Computed values

formula, case, method, remark, mean optical permittivity
charge-compensated Dy-doped tetragonal Hf0.5Zr0.5O2 (P42/nmc) with Dy on 6.25% of cation sites and vacancies on 1.56% of O sites, "zero external stress, random alloy modelled by one Hf15Zr15Dy2O63 SQS", PBEsol, not checked against measurements, 5.33
germanium-doped tetragonal Hf0.5Zr0.5O2 (P42/nmc) with 3.12% of cation sites taken by Ge and 1.56% of O sites empty without charge compensation, "zero external stress, random alloy modelled by one Zr16Hf15GeO63 SQS", LDA, not checked against measurements, 5.48
charge-compensated Y-doped tetragonal HfO2 (P42/nmc) with Y on 12.5% of cation sites and vacancies on 3.12% of O sites, "zero external stress, random alloy modelled by one Hf28Y4O62 SQS", r2SCAN+rVV10, "not checked against measurements; the tetragonal cell is distorted, and is tetragonal only on average; the cell is held, and may deform if free", 4.63
"monoclinic HfO2 (P21/c) alloyed with Ca and Mo at 6.25% and 6.25% of the metal sites, respectively", "zero external stress, random alloy modelled by one Hf28Ca2Mo2O64 SQS", r2SCAN, not checked against measurements, 4.77